Computed values

Calculations on the band of the rock of CH2 bonded to C and N (the lower in wavenumber of 2 such; 2 modes per cell) at the reacting site after the step O-H* + SiMe3(NC4H8) → O-SiMe2(NC4H8)* + CH4 on amorphous SiO2 surface carrying 4.1 × 10¹⁴ OH/cm² (1.5 nm² supercell) with rev-vdW-DF2 (remark: such values missed their lab check in r2SCAN+rVV10; one small patch, and a learned potential made the glass; the product may have lower forms) yield a harmonic wavenumber (intensity-weighted mean) of 939 cm-1.
Calculations on the band of the Si-H stretch of SiH2 bonded to Cl and Ge (2 modes per cell) at the reacting site after the step SiH3Cl(g) → SiH2Cl* + H* (at the two atoms of one dimer (bare Si and bare Ge)) on clean Si(001)-(2×1) surface (2.4 nm² supercell) with r²SCAN+rVV10 (remark: the product may have lower forms) yield a harmonic wavenumber (intensity-weighted mean) of 2227 cm-1, an anharmonic wavenumber (Morse estimate) of 2148 cm-1 and a harmonic wavenumber with D in place of H of 1606 cm-1.
Calculations on the band of the O-C stretch of CH3 bonded to O (one mode per cell) at the reacting site before the step OMe* → O* + CH3* (earlier: OMe is adsorbed alone) on clean Ru(0001) (1.0 nm² supercell) with r²SCAN+rVV10 (remark: such values missed their lab check in r2SCAN+rVV10) yield a harmonic wavenumber of 1006 cm-1 and a harmonic wavenumber with D in place of H of 990 cm-1.
Calculations on the band of the O-H stretch of hydrogen-bonded OH bonded to three Al (4 modes per cell) at the reacting site before the step O-H* + HfCl4 → O-HfCl3* + HCl on hydroxylated α-Al2O3(1-102), with 4.1 terminal OH and 4.1 bridging OH per nm² (1.2 nm² cell) with rev-vdW-DF2 (remark: such values missed their lab check in r2SCAN+rVV10) yield a harmonic wavenumber (intensity-weighted mean) of 2676 cm-1.
Calculations on the band of the antisymmetric Zn-O stretch of O bonded to Al and two Zn (mixed with the skeletal bend at Al bonded to two Cl and two O; one mode per cell) at the reacting site before the step O-H* + O-AlCl2* → (O)2AlCl* + HCl (earlier: AlCl3 monomer binds at O-H and loses Cl as HCl) on amorphous InGaZnO4 surface carrying 6.9 × 10¹⁴ OH/cm² (1.2 nm² supercell) with r²SCAN+rVV10 (remark: such values missed their lab check in r2SCAN+rVV10; one small patch, and a learned potential made the glass; other bonds also changed, which the equation doesn't show) yield a harmonic wavenumber of 472 cm-1 and a harmonic wavenumber with D in place of H of 474 cm-1.
Calculations on the band of the umbrella of CH3 bonded to three Mo (mixed with the antisymmetric deformation of CH3 bonded to three Mo; one mode per cell) at the reacting site after the step NMe2* → NMe* + CH3* (earlier: NMe2 is adsorbed alone) on bare Mo(110) (1.1 nm² cell) with PBEsol (remark: such values missed their lab check in r2SCAN+rVV10; the product may have lower forms) yield a harmonic wavenumber of 1183 cm-1.